When cubic chromium(III) nitride is calculated with DFT (PBEsol) (remark: not the ground state), the Debye temperature from elastic constants is 621.8 K. We ran DFT (PBE) on PbYPS (P4/mmm) (-3% biaxial strain parallel to (001)) (remark: without LO-TO splitting) and found that its maximum zone-center phonon frequency (no LO-TO splitting) is 245 cm-1.